Sc4Al3 in P6/mmm was studied in TM, where its density of states within about 0.2 eV of the Fermi energy equals 1.184 states/eV per atom.
Within AM05, Rh₃Ir in Pmmm, No. 47 is found to have a density of states within about 0.2 eV of the Fermi energy of 1.180 states/eV per atom and an average Fermi velocity of 4.462 10⁵ m/s.
V₃TaCN in Cm, No. 8 was studied in DFT (r2SCAN) (remark: doubtful: the cells may differ in a second way, such as a distortion that only some of them made, so their differences needn't come from the stated change), where its density of states within about 0.2 eV of the Fermi energy equals 0.557 states/eV per atom, its Drude plasma energy ħω_p averaged over directions equals 4.027 eV and its orientation-averaged ρλ product equals 11.97 10⁻¹⁶ Ω m².
Within PBEsol+SOC, PdIrV in P6₃/mmc, No. 194 is found to have a density of states within about 0.2 eV of the Fermi energy of 1.172 states/eV per atom.
CoAuCu in P3m1 (+2% biaxial strain in the (11-20) plane) was studied in HISS, where its density of states within about 0.2 eV of the Fermi energy equals 0.243 states/eV per atom, its electron spin polarization in an energy window around EF equals -9.15 %, its largest on-site spin moment equals 1.996 Bohr magnetons, its strain energy equals 4.484 meV per atom and its half-trace of the in-plane stress tensor (compression negative) equals 3.831 GPa.
Ga₅AgTa₂ in P4/mmm, No. 123 (on the lattice of Ta2AgAl5) was studied in hybrid DFT (HSE06), where its density of states within about 0.2 eV of the Fermi energy equals 0.322 states/eV per atom.
Within HSE12s, NbCo₂Si₂ in I4/mmm, No. 139 is found to have a density of states within about 0.2 eV of the Fermi energy of 0.338 states/eV per atom.
Within DFT (PBEsol), ZrHf₃C₂S₂ in P3m1, No. 156 is found to have a density of states within about 0.2 eV of the Fermi energy of 0.186 states/eV per atom, a VRH shear modulus G of 132.6 GPa, a modulus of elasticity (Hill average) of 322.1 GPa, a second-order elastic constant C11 of 336.3 GPa, a second-order elastic constant C12 of 98.27 GPa and a second-order elastic constant C13 of 118.7 GPa.
Ni₂PtCoFe₂ in P4mm, No. 99 (-1.6% biaxial strain in the (110) plane) was studied in DFT (PBEsol), where its density of states within about 0.2 eV of the Fermi energy equals 1.014 states/eV per atom, its electron spin polarization in an energy window around EF equals -58.46 %, its largest on-site spin moment equals 2.683 Bohr magnetons, its strain energy equals 4.942 meV per atom and its half-trace of the in-plane stress tensor (compression negative) equals -4.343 GPa.
Within DFT-LDA, BiCu₂Ca₂As in P-6m2, No. 187 is found to have a density of states within about 0.2 eV of the Fermi energy of 0.184 states/eV per atom.
Within DFT (PBEsol), Ga4N3As in P3m1 (-3% uniaxial strain along [1-100]) is found to have a density of states within about 0.2 eV of the Fermi energy of 0.151 states/eV per atom, a strain energy of 5.797 meV per atom and a uniaxial stress (tension positive) of -5.093 GPa.
B19 RhMo in Pmma, No. 51 (+3% shear strain between [100] and [001]) was studied in DFT-LDA, where its density of states within about 0.2 eV of the Fermi energy equals 0.756 states/eV per atom, its average Fermi velocity equals 4.973 10⁵ m/s, its strain energy equals 5.704 meV per atom and its σ_shear equals 4.318 GPa.